Task: estimate the r2SCAN result for a Σ13(320) grain boundary in Rh with C for its tight atom.
Answer: volume expansion per unit boundary area 0.576 Å and GB resistance-area product (RA) 0.443 fΩ m²

Q: What does r2SCAN give for a Σ11(113) grain boundary in copper with carbon occupying interstitial position 2?
A: The volume expansion per unit boundary area is 0.701 Å and the GB resistance-area product (RA) is 0.824 fΩ m².

Task: estimate the r2SCAN result for a Σ5(310) grain boundary in Ir with C in hole 1 and C in hole 2.
Answer: volume expansion per unit boundary area 0.694 Å and GB resistance-area product (RA) 1.058 fΩ m²

Task: estimate the r2SCAN result for a (11-23) GB in Ru with interstitial P at site 2 and S substituting for Ru at the compressed site.
Answer: volume expansion per unit boundary area 0.999 Å and GB resistance-area product (RA) 0.901 fΩ m²

Q: What does r2SCAN give for the Si-doped Rh Σ27(115) grain boundary (compact substitutional site)?
A: The volume expansion per unit boundary area is 0.934 Å and the GB resistance-area product (RA) is 0.62 fΩ m².

Task: estimate the r2SCAN result for a (20-23) grain boundary in Ru with a vacancy at the expanded site.
Answer: volume expansion per unit boundary area 0.548 Å and GB resistance-area product (RA) 0.697 fΩ m²

Q: What does r2SCAN give for a Σ13(510) W grain boundary with Cl at interstitial site 1?
A: The volume expansion per unit boundary area is 0.782 Å and the GB resistance-area product (RA) is 1.821 fΩ m².

Task: estimate the r2SCAN result for a Σ7 twist (111) grain boundary in Cu with its roomy atom taken out and S for its tight atom.
Answer: volume expansion per unit boundary area 0.630 Å and GB resistance-area product (RA) 0.407 fΩ m²

Task: estimate the r2SCAN result for the Ru(20-21) GB with C_i at site 1.
Answer: volume expansion per unit boundary area 0.301 Å and GB resistance-area product (RA) 0.562 fΩ m²

Q: What does r2SCAN give for a Σ7(123) grain boundary in Mo with O at interstitial site 1?
A: The volume expansion per unit boundary area is 0.495 Å and the GB resistance-area product (RA) is 1.109 fΩ m².

Task: estimate the r2SCAN result for a Σ11(332) grain boundary in Cu with O in hole 1.
Answer: volume expansion per unit boundary area 0.326 Å and GB resistance-area product (RA) 0.49 fΩ m²

Task: estimate the r2SCAN result for a Σ19(116) grain boundary in Mo with S in hole 1 and O in hole 2 and N for its tight atom.
Answer: volume expansion per unit boundary area 1.12 Å and GB resistance-area product (RA) 1.430 fΩ m²

Task: estimate the r2SCAN result for a Σ17(410) grain boundary in Cu with its tight atom taken out.
Answer: volume expansion per unit boundary area 0.411 Å and GB resistance-area product (RA) 0.146 fΩ m²

Q: What does r2SCAN give for a Σ = 11 (332) boundary in tungsten with Si replacing the host atom at its most spacious site plus interstitials B at position 2 and N at position 3?
A: The volume expansion per unit boundary area is 1.19 Å and the GB resistance-area product (RA) is 2.144 fΩ m².

Task: estimate the r2SCAN result for a Σ5 (310) grain boundary in rhodium with chlorine replacing the host atom at the spacious site.
Answer: volume expansion per unit boundary area 1.27 Å and GB resistance-area product (RA) 0.759 fΩ m²

Task: estimate the r2SCAN result for a (10-12) boundary between ruthenium grains with S inserted in cavity 1 and O in cavity 3.
Answer: volume expansion per unit boundary area 1.21 Å and GB resistance-area product (RA) 0.955 fΩ m²